Simulation summary

- AsCdInS (space group R3m): SOGGA11-X computed Eg 2.49 eV
- AuBa2 (space group R-3m): PBEsol+SOC computed Eg 0.00 eV
- FeTi2V3 (space group R-3m): HSE06 computed Eg 0.00 eV
- Al4Ir2Ti (space group R-3m): PBEsol+DMFT computed Eg 0.00 eV
- ordered Mg0.2Hg0.8Se0.2Te0.8 (space group Imm2): B3PW91 computed Eg 0.53 eV
- Hf3MoN6W2 (space group R32): r2SCAN computed Eg 0.00 eV
- AlBi2O6Sc (space group R3), biaxially strained by +0.75% in the (0001) plane: HSE06 computed Eg 4.15 eV
- AlB4PSb4 (space group R3m): BLYP computed Eg 0.00 eV
- θ-MnN (space group I4/mmm), +3% uniaxial strain along [110], other dimensions held: HSE06 computed Eg 0.00 eV
- Mg3ZnO4 (space group P4/mmm): PBEsol computed Eg 2.55 eV
- Mg2S2TeZn (space group Cmc21): HSE06 computed Eg 3.47 eV
- FeV (space group Pm-3m): HSE06 (remark: doubtful) computed Eg 0.00 eV